Computed values

Compound, Space group, Theory, Average electron effective mass [m_e]
BaBi(PO4)2, "P-3, no. 147", DFT (r2SCAN), 5.80